Simulation summary

| Crystal | Space group | System | Theory | Result |
|---|---|---|---|---|
| YTa3N6 | P2_1/m | - | DFT-r2SCAN | density 11.10 g/cm³; energy relative to competing phases 152 meV atom⁻¹; energy of cohesion 6.96 eV per atom; DOS at E_F 0.05 per eV per atom |
| SrCrHO2 | P4/mmm | - | DFT-r2SCAN | formation energy from the elements -2.14 eV per atom |
| Ca2MoO5 | P1 | - | DFT-HSE06 | computed lowest direct bandgap 3.54 eV; computed band gap including spin-orbit coupling 3.47 eV; density 3.69 g/cm³; energy relative to competing phases 70 meV atom⁻¹ |
| Cu2SnSeS2 | Cmc2_1 | - | DFT-r2SCAN | density 5.12 g/cm³; energy relative to competing phases 31 meV atom⁻¹; energy of cohesion 3.63 eV per atom |
| ZrV2O7 | Pa-3 | neutral V vacancy, V-rich | r2SCAN+U | E_f 11.06 eV |
| MnRuP | P-62m | - | DFT-r2SCAN | shear modulus of elasticity 95 GPa; elastic modulus (E) 246 GPa |
| Nb3B2 | P4/mbm | dilute Cu solute | DFT-r2SCAN | enthalpy of solution of Cu 0.99 eV; heat of solution of copper at its solubility limit 1.02 eV; lattice volume change per dissolved copper atom 7.7 Å³; change in heat of solution ΔH_sol on going from the elemental reference to saturation 0.03 eV |
| Sc2AgS | Cmcm | (131) surface | DFT-r2SCAN | E_surf 1.12 J/m2 |